First-principles data

zinc blende ZnO co-doped with 25% Na and 25% Sc on the cation sites, fully relaxed Zn24Na12Sc12O48 supercell, one special quasi-random structure; r²SCAN (remark: not checked against measurements); energy relative to the rock salt phase: 197.7 meV per formula unit